Calculated properties

We ran r2SCAN on Ta₃B₂As in P6₃/mmc and found that its ε_2^inter(0.5 eV) is 56, its ε_2^inter(0.75 eV) is 49, its ε_2^inter(1 eV) is 39, its ε_2^inter(1.25 eV) is 31, its ε_2^inter(1.5 eV) is 23 and its ε_2^inter(2 eV) is 21.